Simulation summary

* CdZnGa4O8 [C2/m], +1% biaxial strain in the (001) plane: PBE+D3(BJ) electron effective mass 0.18 m₀
* Zn4S2SeTe [Pmm2], -2% biaxial strain in the (010) plane: DFT-PBEsol electron effective mass 0.13 m₀
* LaScTa2O8 [Cm], +2% uniaxial strain along [100], other dimensions held: BLYP electron effective mass 1.58 m₀
* ScYAl2O6 [P-3m1], at 5 GPa: DFT-PBE electron effective mass 0.43 m₀
* Al4P2AsSb [Cm, #8]: DFT (LDA) (remark: doubtful) electron effective mass 0.34 m₀
* MgZn2Te3 (magnesium zinc telluride) [Imm2, #44], biaxially strained by +2% in the (001) plane: mBJ electron effective mass 0.19 m₀
* KPCO [R3m, #160]: DFT-PBEsol electron effective mass 2.32 m₀
* GeSi7 [Pmm2], +3% shear strain between [100] and [010]: DFT-PBEsol (remark: doubtful: the gap is so narrow that the bands may be inverted) electron effective mass 0.27 m₀
* Li3TaO4 [Pmn21], +1% uniaxial strain along [001], other dimensions held: DFT-PBEsol electron effective mass 0.67 m₀
* HgZnSn2O6 [R3], -1.2% biaxial strain in the (0001) plane: optB88-vdW electron effective mass 0.13 m₀
* YInGa4Al2N8 [Pm, #6]: GLLB-SC electron effective mass 0.22 m₀
* Na3NbO8 (sodium niobium oxide) [I-42m, #121]: WC electron effective mass 2.41 m₀
* ordered Hf0.4Zr0.6O2 [R-3m, #166], external pressure of 5 GPa: DFT-PBE electron effective mass 1.01 m₀
* alpha-Bi2SeO5, biaxially strained by -1.5% in the (100) plane: r²SCAN+D3(BJ) electron effective mass 0.71 m₀
* Na2La2Ti3O10 [I4/mmm], at 4 GPa: WC electron effective mass 0.56 m₀
* Cs2MnSe2 (cesium manganese selenide) [Ibam, #72]: DFT (LDA) electron effective mass 7.62 m₀
* brucite-type MnH2O2: revTPSS (remark: not the ground state) electron effective mass 0.38 m₀
* InGa3Al2As6 (indium gallium aluminum arsenide) [Cm, #8]: DFT-PBEsol electron effective mass 0.05 m₀
* CrMoO6, sheet, -1% biaxial strain in its plane: LDA+U electron effective mass 0.82 m₀
* MgZnTe2 [P3m1], +2.4% biaxial strain in the (0001) plane, other dimensions held: DFT (LDA) electron effective mass 0.11 m₀
* PbHgTe2 (lead mercury telluride) [R3m, #160]: PBE+D3(BJ) (remark: doubtful: the gap is so narrow that the bands may be inverted) electron effective mass 0.25 m₀
* BaTi2O5 (barium titanium oxide) [C2/m, #12], ε_biax = +3% in the (001) plane, all other strains zero: DFT-r2SCAN electron effective mass 1.00 m₀
* KCO2 [C2/m, #12]: rev-vdW-DF2 electron effective mass 3.30 m₀
* CsTlCl3 (cesium thallium chloride) [Fm-3m, #225], +2% strain applied along the [111] axis: DFT-r2SCAN electron effective mass 0.29 m₀
* Y3ScO6 (yttrium scandium oxide) [P3m1, #156], constrained to the La3ScO6 lattice: DFT-PBEsol electron effective mass 1.23 m₀
* CdPbO2 (cadmium lead oxide), atomically thin sheet, biaxially strained in plane by +2%: MS2 electron effective mass 0.63 m₀
* MoO3, sheet, +1.5% biaxial strain in its plane: GLLB-SC (remark: doubtful: the result may have an error that comes from the set-up or the analysis) electron effective mass 0.81 m₀
* PbTiN2 (lead titanium nitride) [P3m1, #156]: PBE+D3(BJ) electron effective mass 0.47 m₀
* α-Ge3N4, biaxially strained by -2% in the (10-10) plane: DFT-r2SCAN electron effective mass 0.27 m₀
* TiSiC2 [P63mc, #186]: DFT-PBEsol electron effective mass 0.36 m₀
* ε-GaTe: PBE+D3(BJ) (remark: doubtful: the gap is so narrow that the bands may be inverted) electron effective mass 0.35 m₀
* SnSi2O6 [C222, #21]: DFT-PBE electron effective mass 0.63 m₀